[WC] lanthanum yttrium oxide (Pmn2_1, No. 31) (remark: doubtful: it includes the strain energy of another functional's geometry): excess enthalpy over a mechanical mixture of Pnma Y2O3 and Pnma La2O3 = 36.75 meV per atom
[r²SCAN+D3(BJ)] TaW3S2Se6 (P-6m2, No. 187), S_i^{×}, 48-atom cell: mean density of states in a window of roughly ±0.4 eV centred on E_F = 0.176 states/eV per atom
[PBEsol] Eu5Bi3 (P63/mcm): mean density of states in a window of roughly ±0.4 eV centred on E_F = 4.036 states/eV per atom, near-E_F spin polarization = 98.33 %, maximum atom-resolved spin moment = 6.990 μ_B
[MACE-MPA-0 (machine-learned potential)] CaTaNb2O8 (Cm, No. 8): compression modulus = 128 GPa
[HSEsol] (100) ZrRuPdGa surface (I-4m2, No. 119), 6.3 Å film: calculated band gap = 0.00 eV
[r²SCAN] (110) HfTaMn2 surface (P4/mmm, No. 123), 8.7 Å film: total magnetic moment per atom = 0.60 μB per atom
[PBEsol+DMFT] VFe2Pb3 (Cmmm, No. 65): calculated band gap = 0.00 eV
[PBEsol] SrPd2In (R-3m, No. 166), Sr_i^{×}, 32-atom cell, from the pure elements: defect formation energy = 0.93 eV
[r²SCAN] (11-20) sodium diselenide surface (P6_3/mmc, No. 194), 9.3 Å film: surface energy γ = 0.39 J/m2
[PET-OMat-S+D3(BJ) (machine-learned potential)] ZrRuIrAl (F-43m, No. 216): compression modulus = 217 GPa
[PBEsol] Pd12AgSn3 (P4/mmm, No. 123), Sb_Sn (site 1 of 2), 1 in 6: mean density of states in a window of roughly ±0.4 eV centred on E_F = 0.684 states/eV per atom
[PBEsol+SOC] orthorhombic copper germanate, Mg_Cu, 12.5% Mg (remark: not the ground state): calculated HOMO-LUMO gap = 0.000 eV
[TASK] Fe2NiB (Pnma, No. 62): total magnetic moment per atom = 1.30 μB per atom
[MACE-MPA-0+D3(BJ) (machine-learned potential)] CdZn7S7Se (Pm, No. 6), V_S^{×} (site 7 of 7), 32-atom cell, from the pure elements: defect formation energy = 3.81 eV
[HSE06] Nb4GaGe (P4/mcc), (101) surface, 4.0 Å film: calculated band gap = 0.00 eV
[HSE06] (11-20) Ti2SnO6 surface (P-31m, No. 162), 10.0 Å film: surface energy γ = 1.09 J/m2
[r²SCAN] W4Mn3Cr5Ge2Si2 (Fmm2, No. 42): formation energy per atom = 0.07 eV atom⁻¹
[EV93] (100) Zr2Co2Au surface (P4/mbm, No. 127), 10.4 Å film: mean density of states in a window of roughly ±0.2 eV centred on E_F = 1.080 states/eV per atom
[HSE06] ScPdAu4, film, in (010) orientation,, about 9 Å thick (on the ordered crystal's own axes): calculated band gap = 0.00 eV
[r²SCAN] (11-20) Cu2FeAlO4 surface (P-3m1, No. 164), 7.0 Å film: E_vac − E_CBM = 4.40 eV
[HSE06] CsCuBi2S4 (P2_1/m, No. 11): calculated widest DOS gap near the Fermi level E_F = 1.215 eV, calculated HOMO-LUMO gap = 1.215 eV
[HSE06] MoVC2, film, in (10-10) orientation,, about 10 Å thick, with Si for the outermost C: work function φ = 4.93 eV
[WC] Si31Cl (R3m, No. 160) (remark: doubtful): maximum atom-resolved spin moment = 0.014 μ_B
[PBEsol] L12 TiPt3 (Pm-3m, No. 221), Ag_Ti, 1 in 8 (remark: doubtful): mean density of states in a window of roughly ±0.4 eV centred on E_F = 0.457 states/eV per atom
[WC] InAsO4 (I41/amd) (remark: doubtful: it includes the strain energy of another functional's geometry): formation energy per atom = -1.23 eV atom⁻¹; vs experimental value: InAsO4 (phase not stated): formation enthalpy = -233.8 kcal/mol (298 K)
[r²SCAN] Ga2PSb (P3m1): formation energy per atom = -0.28 eV atom⁻¹
[r²SCAN] Zr3NbC2N2 (P-6m2, No. 187): length of lattice vector a = 3.193 angstrom, lattice constant c = 10.93 angstrom
[sX-LDA] (10-10) strontium nitride hydride surface (R-3m, No. 166), 5.4 Å film (remark: doubtful: it includes the strain energy of another functional's geometry): surface energy γ = 1.01 J/m2
[r²SCAN] (100) FrNa2P surface (Pmmn, No. 59), 9.9 Å film: E_vac − E_CBM = 2.34 eV
[PBEsol] (10-11) Mn2Te3 surface (P6_3/mcm, No. 193), 6.1 Å film: work function φ = 4.58 eV
[PBEsol+SOC] germanium disulfide (P4_2/nmc, No. 137), Ru_Ge, 1 in 8 (remark: doubtful: the moment doesn't fit the electron count, so bands are partly filled on this k-mesh): net spin magnetisation per cell = 0.891 μ_B, maximum atom-resolved spin moment = 0.392 μ_B, maximum magnitude of the site-projected orbital moment = 0.003 μ_B
[optPBE-vdW] ordered In3Se1.5S2.5 (R3m, No. 160), Pb_In (next to 4 S), 1 in 12 (remark: doubtful: it includes the strain energy of another functional's geometry): ΔE_sub = -0.22 eV